Calculated properties

Within r²SCAN, TiVNb2N2 (Imm2) (on the lattice of TiVMo2N2) is found to have a computed band gap of 0.00 eV.

BaSrMn2Sn2Sb2 (Amm2) was studied in HSE, where its computed band gap equals 0.00 eV.